DFT results

According to transition-state theory on rev-vdW-DF2//r2SCAN+rVV10 (no better than guessing on published processes), the initial uptake of trichloro(cyclopentadienyl)hafnium with no inhibitor on pair of bare Co(0001) and, as its reference, amorphous SiO$_2$ with 4.1 OH/nm² (precursor supplied at 10 Pa) (remark: this method missed its lab check on sticking probabilities; first steps on ideal surfaces, not a film's selectivity; one patch of a glass that a learned potential made; the slab has a lower form; this approach missed its lab check on selectivity; uptake on Co(0001) may be too high; uptake on SiO2 may be too low) has a log10 of the uptake rate ratio of Co(0001) to SiO$_2$ at 150 °C of 2.3 and a log10 of the uptake rate ratio of Co(0001) to SiO$_2$ at 250 °C of 3.0.